DFT results

compound, space group, case, method, result
monoclinic yttrium scandium indium nitride (YSc2In2N5), "Cm, No. 8", "biaxial ε∥ = +1%, (001) plane", DFT-PBEsol, lattice constant a 10.93 Å; lattice constant b 3.311 Å; lattice constant c 7.955 Å; density 6.336 g/cm³; mean distance to the nearest neighbour 2.258 Å; shortest distance from Y to its first shell of neighbours 2.322 Å
monoclinic HgSiO3, "C2/m, No. 12", at a pressure of 2 GPa, DFT-PBE, lattice constant a 14.54 Å; lattice constant b 2.826 Å; lattice constant c 5.950 Å; density 7.703 g/cm³; mean distance to the nearest neighbour 1.842 Å; shortest distance from Si to its first shell of neighbours 1.717 Å